Calculated properties

An O atom (neighbours Ga at 1.82 Å (which has 3 O), Zn at 1.89 Å (4 O), Zn at 1.94 Å (4 O); 2.87 Å from the defect) at interstitial H (charge -1; as H on metal; nearest metals Ga at 1.6 Å, Zn at 3.1 Å, Zn at 3.2 Å, Ga at 3.2 Å and Zn at 3.3 Å) in low-density amorphous InGaZnO4 (5.24 g/cm³) was studied in r2SCAN (remark: such values missed their lab check; a learned potential made the glass; usually not the lowest form at this charge), where its nuclear quadrupole coupling constant C_Q of ¹⁷O equals 4.32 MHz and its η (EFG) equals 0.25.